Compound; Symmetry; System; Method; Remark; Surface energy σ [J/m^2]
trigonal HfZr₂SiC₄; P3m1; (11-20) slab, 6.9 Å slab; DFT-HSE06; -; 1.5
tetragonal barium copper sulfide fluoride (BaCuSF); P4/nmm; (100) slab, 4.0 Å slab; DFT-PBEsol; -; 0.6
tetragonal SrCa₂Ga₂; P4/mbm; (100) slab, 12.3 Å slab; DFT-r2SCAN; doubtful: it includes the strain energy of another functional's geometry; 0.7
CaPd2In7; I4/mmm; (100) surface, 9.2 Å film; DFT-r2SCAN; -; 0.8
cubic TiTaNbRh; F-43m; (110) slab, 4.5 Å slab; GAM; doubtful: it includes the strain energy of another functional's geometry; 2.5
cubic CaZnSn; F-43m; (110) slab, 4.7 Å slab; optB88-vdW; doubtful: it includes the strain energy of another functional's geometry; 0.8
tetragonal Ga₅As₃Sb₂; I-4m2; (100) slab, 6.2 Å slab; SevenNet-l3i5 (machine-learned potential); -; 0.5
rhombohedral MgNi₂In₄; R-3m; (10-11) slab, 3.7 Å slab; DFT-r2SCAN; -; 0.8
SrNiSi; P213; (001) surface, 9.4 Å film; DFT-HSE06; doubtful: it includes the strain energy of another functional's geometry; 1.2
PbTe3; P4/nmm; (100) surface, 13.4 Å film; DFT-HSE06; doubtful: it includes the strain energy of another functional's geometry; 0.0
Rb2AgCl7; C2/m; (100) surface, 10.0 Å film; r2SCAN+rVV10; -; 0.3
La5SnTe4; I4/m; (100) surface, 10.2 Å film; DFT-r2SCAN; -; 0.7
tetragonal V₃Cr₅; P4/mmm; (110) slab, 6.1 Å slab; HISS; doubtful: it includes the strain energy of another functional's geometry; 3.7
trigonal SrAu₂AgZn₂; P-3m1; (10-10) slab, 3.9 Å slab; DFT (LDA); doubtful: it includes the strain energy of another functional's geometry; 1.2
trigonal InAl₃As₃Sb; P3m1; (11-20) slab, 6.2 Å slab; GAM; doubtful: it includes the strain energy of another functional's geometry; 0.4
Au4Ag3; Immm; (110) surface, 11.7 Å film; r2SCAN+SOC; doubtful: it includes the strain energy of another functional's geometry; 1.0